PBEsol gives I substituting for Te (site 1 of 3) in Hg6SSe2Te3 (space group P1) (1 in 9) a calculated energy separation between the highest filled and lowest empty states of 0.000 eV. LDA+U gives a substitutional K impurity at the vanadium site (9-fold site) in beta-V2O5 (1 in 8) a calculated energy separation between the highest filled and lowest empty states of 0.032 eV.